Calculated properties

LaAu₂AgGa₂ (P-3m1, #164) by PBEsol -> density of states within about 0.2 eV of the Fermi energy 0.527 states/eV per atom, Hill-averaged shear modulus GH 33.49 GPa, isotropic Young's modulus in the Voigt–Reuss–Hill (VRH) scheme 90.37 GPa, elastic constant C11 173.9 GPa, elastic constant C12 97.63 GPa, elastic constant C13 68.23 GPa
In₄As₃Sb (P-4m2, #115) by LDA (remark: doubtful: it includes the strain energy of another functional's geometry) -> formation energy per atom -0.15 eV/atom